Simulation summary

crystal & system & method & remark & result \\
\hline
C54 TiSi2(001) / about 5 Å of melt-quenched TiN / C54 TiSi2(001) junction & the lowest in energy of 3 small samples, listed from the bottom up, close-packed rows parallel, with a the shortest axis and c the longest & r2SCAN meta-GGA & this method missed its lab check; a learned potential made the glass; the film has reacted with the leads; it has moments that may be an artifact & rigid-separation work at the weakest cleavage plane 3.71 J/m^2; rigid work of separation (between the lower TiSi2 and the TiN) 3.85 J/m²; rigid work of separation (between the TiN and the upper TiSi2) 4.02 J/m² \\
Mo(OH)Cl$_{4}$(a) + H(a) → MoCl$_{4}$(a) + H$_{2}$O(a) on tetragonal MoSi$_{2}$(112) (Si-terminated) & - & r²SCAN+rVV10//rev-vdW-DF2 & this method puts whole depositions too far uphill & energy of reaction with all species adsorbed separately 1.20 eV \\
hydroxylated rutile SnO2(110), with 4.7 terminal OH and 4.7 bridging OH per nm², after replacing 9.3 OH per nm² by F & 1.29 nm² surface cell & r²SCAN+rVV10 & from a provisional projection; sensitive to the slab's thickness & mean F-Sn ICOHP for added fluorine bonded to 1 Sn -6.16 eV; ⟨ICOBI⟩(F–Sn), added F, CN_Sn = 1 0.61 \\
bare NiSi(010), in the setting Pnma, whose b is the shortest axis & C atom (in CO; bonded to O, and to Ni of the surface) of reacted Cr(CO)6 (split into C5CrO5 (on Ni and Si) and CO (on Ni)), coverage 0.89 per nm² & PBEsol ΔSCF on r²SCAN+rVV10 geometries & its lab check passed, but had no case like this; the thin slab distorts; the surface is metastable, as it has a lower form; other products may be lower & binding energy E$_{b}$ of the carbon 1s level with respect to the Fermi energy after calibration to one experimental line 286.18 eV \\
single gas-phase pair of neutral Rh and Pb atoms & zero of energy at infinitely separated atoms, lowest electronic state obtained & scalar-relativistic PBE0 & not checked against measurements; lacks spin-orbit coupling, which matters here & interatomic potential energy U(r) at r = 1.8 Å 6.573 eV; interatomic potential energy U(r) at r = 2 Å 0.568 eV; interatomic potential energy U(r) at r = 2.2 Å -1.626 eV; interatomic potential energy U(r) at r = 2.4 Å -2.238 eV \\
a-SiO$_{2}$ with an OH site density of 4.1 sites/nm² & reaction [C4H12NSi]* + Mo(C6H6)2 → [C4H12NSi]Mo(C6H6)* + C6H6 at a full inhibitor layer of bis(dimethylamino)dimethylsilane (bound by SiMe2(NMe2)2 + H* → SiC4H12N* + C2H7N; 2.1 per nm²), 1.45 nm² supercell & rev-vdW-DF2//r²SCAN+rVV10 & not checked against measurements; a structure isn't fully relaxed; one patch of a glass that a learned potential made; the slab has a lower form & E(separated products) − E(separated reactants) 1.96 eV \\
CsCl-type LiTl & r2SCAN lattice parameters and atomic positions & LAK + Boltzmann transport with a constant mean free path & not checked against measurements & three-axis-averaged transverse orbital Δρ/ρ(0) at Bℓ = 100 T nm (ℓ the mean free path) 0.98 %; three-axis-averaged transverse orbital Δρ/ρ(0) at Bℓ = 1000 T nm (ℓ the mean free path) 28 %; longitudinal orbital magnetoresistance Δρ/ρ at Bℓ = 100 T nm, averaged over three axes 0.58 %; longitudinal orbital magnetoresistance Δρ/ρ at Bℓ = 1000 T nm, averaged over three axes 16 % \\
the reaction CH3N(CH3)CH2CN(CH2)CH3* → CH3N(CH3)CH2CN(CH)CH3* + H* on Al/Co-terminated CoAl(110) & - & harmonic transition-state theory on RPBE//rev-vdW-DF2 & - & log10 of the forward rate constant in s⁻¹ at 200 °C 9.8; log10 of the forward rate constant in s⁻¹ at 300 °C 10.4; log10 of the forward rate constant in s⁻¹ at 400 °C 10.8; 300 °C reverse rate constant per site at unit coverages, log10(k/s⁻¹) 5.6 \\
clean Mo(110) & surface Mo atom (bonded to 10 Mo, and to Cl of the adsorbate; 0.1 Å above the adsorbate-free surface's top heavy atom; one of 3 alike) beside intact adsorbed SiCl4, 0.89 nm⁻² coverage & r²SCAN+rVV10 & at best metastable, as a reacted form is lower & lower end of the Mo–Mo bond-length range 2.68 Å; maximum bond distance r$_{max}$(Mo–Mo) 3.18 Å; Mo(surface)-Cl(adsorbate) bond distance 2.75 Å \\
H loss from cyclo[C(CH$_{2}$CH$_{3}$)(O)CHCHCHCH]* to the surface, giving cyclo[C(CH$_{2}$CH$_{3}$)(O)CHCCHCH]* + H*, on Rh(211) & - & rev-vdW-DF2 & not checked against measurements & energy of reaction with all species adsorbed separately 0.21 eV \\
nitrogen-deficient layered hexagonal Al$_{0.67}$Sc$_{0.33}$N (no buckling allowed) with Zn at a cation fraction of 6.25% compensated by vacancies at 2.08% of the nitrogen positions & fully relaxed Al$_{29}$Sc$_{16}$Zn$_{3}$N$_{47}$ supercell, one special quasi-random structure & HSE06 on r²SCAN+rVV10 geometries & this method missed its lab check & calculated VBM–CBM gap (counting any defect levels) 1.30 eV \\
added hydrogen atom in amorphous MoN & in one cell, at the highest saddle of the easiest endless path, with nearby atoms N 1.63, Mo 1.76, Mo 1.95, Mo 2.18 Å away, without zero-point energy & PBEsol on rescaled r²SCAN geometries & not checked against measurements; for H in metallic glasses such barriers are mostly above the measured ones; a learned potential made the glass & E$_{a}$,perm (per atom, vs. H$_{2}$ gas) 0.86 eV; energy barrier to diffusion E$_{diff}$ 1.30 eV \\